DFT results

The reaction AlCl3(py)* + pyridine(g) → AlCl3(py)2* (py = pyridine) at a top Al atom (originally bonded to 3 O) on bare α-Al2O3(0001) (1.37 nm² cell) was studied in r2SCAN+rVV10 (remark: not checked against measurements; a state may be metastable; crowded by its periodic images), where its ΔE_rxn for the ligand-uptake step equals -1.02 eV.
The reaction AlCl2* + F* + SiCl4(g) → AlCl3* + SiFCl3(g) at the added Al atom (originally bonded to 5 F) on α-AlF3(01-12) with one added AlF3 unit (1.92 nm² cell) was studied in rev-vdW-DF2//r2SCAN+rVV10 (remark: not checked against measurements; a state may be metastable), where its ΔE_rxn for the ligand-uptake step equals 0.00 eV.